When NiMn2TiO6 in R-3 is calculated with r2SCAN+U, the rigidity modulus is 80 GPa and the Young modulus is 211 GPa.

When Cu₃SeCl₂ in Imm2 is calculated with DFT-r2SCAN, the rigidity modulus is 15 GPa and the Young modulus is 40 GPa.

When NaGa₂HfSiN₅ in Pm is calculated with DFT-r2SCAN, the rigidity modulus is 83 GPa and the Young modulus is 212 GPa.

When Ta₃Ir₄Ga in C2/m is calculated with DFT (LDA), the rigidity modulus is 100 GPa and the Young modulus is 271 GPa.

We ran DFT-r2SCAN on YMnFeO4 in P21/c and found that its rigidity modulus is 54 GPa and its Young modulus is 143 GPa.

We ran r2SCAN+rVV10 on Bi₂CoIrSe₂ in P2₁ and found that its rigidity modulus is 75 GPa and its Young modulus is 185 GPa.

We ran DFT-r2SCAN on Nb₄Ni₃Ge₇ in F222 and found that its rigidity modulus is 73 GPa and its Young modulus is 190 GPa.

When La₄RhSn₄ in C2/m is calculated with DFT-r2SCAN, the rigidity modulus is 27 GPa and the Young modulus is 72 GPa.

We ran DFT-r2SCAN on YMg3BeB27 in Cm and found that its rigidity modulus is 184 GPa and its Young modulus is 414 GPa.

When Zr₂CrAl₃ in R3̄m is calculated with DFT-r2SCAN, the rigidity modulus is 89 GPa and the Young modulus is 211 GPa.

We ran DFT-r2SCAN on Ba₂Al₅As₅ in P3m1 and found that its rigidity modulus is 39 GPa and its Young modulus is 96 GPa.

When Mn₄VN₅ in I4/m is calculated with DFT-r2SCAN, the rigidity modulus is 124 GPa and the Young modulus is 315 GPa.

When Li7ScHf2N6 in P-31m is calculated with DFT-r2SCAN, the rigidity modulus is 129 GPa and the Young modulus is 297 GPa.

When ScGeTe in P4/nmm is calculated with DFT-r2SCAN, the rigidity modulus is 42 GPa and the Young modulus is 103 GPa.

We ran DFT-r2SCAN on MgTi₄N₅ in Immm and found that its rigidity modulus is 201 GPa and its Young modulus is 483 GPa.

When In₆AlAs₇ in Cm is calculated with r2SCAN+rVV10, the rigidity modulus is 30 GPa and the Young modulus is 79 GPa.

When Cs₂MgTiO₄ in Pca2₁ is calculated with r2SCAN+rVV10, the rigidity modulus is 25 GPa and the Young modulus is 67 GPa.

When Ta2NiS6 in Cmc21 is calculated with r2SCAN+rVV10, the rigidity modulus is 24 GPa and the Young modulus is 61 GPa.

When VO2(OH) in P21/c is calculated with r2SCAN+U+rVV10, the rigidity modulus is 35 GPa and the Young modulus is 82 GPa.

We ran r2SCAN+rVV10 on Li₃Mg₂Al₇Sb₄Te₈ in P1 and found that its rigidity modulus is 17 GPa and its Young modulus is 45 GPa.

We ran DFT-r2SCAN on HfTaAl₂ in I4/mmm and found that its rigidity modulus is 75.9 GPa and its Young modulus is 193 GPa.

When CuMo₃Te₄ in P1̄ is calculated with r2SCAN+rVV10, the rigidity modulus is 27 GPa and the Young modulus is 72 GPa.

When RbBiO₃ in R3̄ is calculated with DFT-r2SCAN, the rigidity modulus is 25 GPa and the Young modulus is 66 GPa.

We ran DFT-r2SCAN on Mg₁₁Zn₄VS₁₆ in I4/mmm and found that its rigidity modulus is 56 GPa and its Young modulus is 138 GPa.

We ran DFT-r2SCAN on TlCa₃InTe₄ in P3m1 and found that its rigidity modulus is 20 GPa and its Young modulus is 48 GPa.

We ran DFT-r2SCAN on NbFeSb in Pnma and found that its rigidity modulus is 48 GPa and its Young modulus is 128 GPa.

When AlSi₂C₂N in Cmc2₁ is calculated with DFT-r2SCAN, the rigidity modulus is 170 GPa and the Young modulus is 405 GPa.

When Hf₃SnO₈ in Pmmm is calculated with DFT-r2SCAN, the rigidity modulus is 106 GPa and the Young modulus is 274 GPa.

When GeSi₄As in R3̄m is calculated with r2SCAN+rVV10, the rigidity modulus is 52 GPa and the Young modulus is 126 GPa.

We ran r2SCAN+U on La₂NiHfO₆ in P2₁/c and found that its rigidity modulus is 73 GPa and its Young modulus is 190 GPa.

When BaCuInS₃ in Cm is calculated with r2SCAN+rVV10, the rigidity modulus is 18 GPa and the Young modulus is 47 GPa.

When K₂SrBr₄ in Pbam is calculated with DFT-r2SCAN, the rigidity modulus is 7 GPa and the Young modulus is 19 GPa.